Within DFT (r2SCAN), a Ga atom (bonded to 4 O; 3.37 Å from the defect) at interstitial H (charge +1; as a hydroxyl; nearest metals Ga at 2.4 Å, Zn at 2.5 Å, In at 2.7 Å, Ga at 2.8 Å and In at 3.1 Å) in amorphous InGaZnO4 (a-InGaZnO4) (remark: such values missed their lab check; a learned potential made the glass) is found to have a quadrupole interaction constant C_Q of the ⁷¹Ga nucleus of 29.1 MHz and an electric-field-gradient (EFG) asymmetry η of 0.59.